Simulation summary

LuCuO3 in P6122 by r²SCAN+U -> net magnetic moment μ 0.00 μB/atom
tetragonal O6Rh2W in P42/mnm, #136 by hybrid DFT (HSE06) -> net magnetic moment μ 0.00 μB/atom
cubic Al3S6Y in Pa-3, #205 by r²SCAN+rVV10 -> net magnetic moment μ 0.00 μB/atom
monoclinic N5NbSrZr2 in P21/c, #14 by DFT (r2SCAN) -> ΔHf -1.56 eV per atom
rhombohedral C2Sc5 in R-3m, #166 by DFT (r2SCAN) -> volume per atom 18.8 Å³/atom
orthorhombic CNi2 in Pnnm, #58 by DFT (r2SCAN) -> theoretical density 7.67 g/cc, signed distance to the hull of all other phases (positive above) 173 meV/atom, cohesion energy 5.47 eV per atom, DOS at EF 0.21 per eV per atom
orthorhombic Cr2CuMn2S8V in Imm2, #44 by DFT (r2SCAN) -> theoretical density 3.87 g/cc, signed distance to the hull of all other phases (positive above) 60 meV/atom, cohesion energy 4.21 eV per atom, DOS at EF 0.28 per eV per atom
CoFeIn2O6 in P3m1 by r²SCAN+U -> ΔHf -1.64 eV per atom
pyrite-type NiS2 by DFT (r2SCAN) -> net magnetic moment μ 0.00 μB/atom
Sr4TaP in P21/m by DFT (r2SCAN) -> ΔHf -0.47 eV per atom
orthorhombic O4TiV2 in Imma, #74 by r²SCAN+U, by a search for non-collinear orders -> M_tot (noncollinear) 0.00 μB per formula unit
monoclinic Al2O6SiZn in P21/c, #14 by DFT (r2SCAN) -> volume per atom 10.1 Å³/atom
orthorhombic AuCu2Ti in Pmmn, #59 by DFT (r2SCAN) -> bulk modulus 162 GPa
rhombohedral Cu3GaMn2 (01-15) in R-3m, #166 by DFT (r2SCAN) -> surface energy σ 1.73 J/m²
monoclinic Co2H2Mn3O12Si in P2/m, #10 by hybrid DFT (HSE06) -> calculated direct band gap 1.90 eV
rhombohedral Sb2SnTe in R-3m, #166 by r²SCAN+rVV10 -> ΔHf -0.13 eV per atom
monoclinic CdCuO2 in P2/c, #13, start: HSE06 by spin-polarised G0W0 from HSE06 (with r²SCAN+U's spin-orbit coupling added) -> HSE06+G0W0 band gap with spin-orbit coupling 1.34 eV, splitting between majority- and minority-spin CBMs (HSE06-based G0W0, SOC included) 0.04 eV, energy of the lowest unoccupied d state above the CBM (G0W0 on HSE06, with SOC) 2.07 eV
Li3MnC in P4/nmm by DFT (r2SCAN) -> G 25 GPa, tensile modulus 65 GPa
G-La2Si2O7 in P21/c by hybrid DFT (HSE06) -> ΔHf -3.36 eV per atom
HfTiSe3 in C2/m by r²SCAN+rVV10 -> highest magnetic moment on any atom 1.00 μB, magnetization 0.00 T, magnitude of the spin polarisation P at the Fermi energy 0.00 %, energy by which FM order is favored over the best competing order -38 meV per magnetic atom
hexagonal MoN3Sc2 in P63/mmc, #194 by DFT (r2SCAN) -> ΔHf -1.56 eV per atom
trigonal N4Sr2TiZn2 in P-3m1, #164 by DFT (r2SCAN) -> theoretical density 5.49 g/cc, signed distance to the hull of all other phases (positive above) 272 meV/atom, cohesion energy 4.06 eV per atom
monoclinic CeRu2Sm2 (11-1) in C2/c, #15 by DFT (r2SCAN) -> surface energy σ 1.01 J/m²
Zn5Fe18O32 in I-4 by r²SCAN+U -> bulk modulus 164 GPa